## C10H22 [P-1]
LDA results
remark: doubtful: it includes the strain energy of another functional's geometry
formation energy: -0.23 eV per atom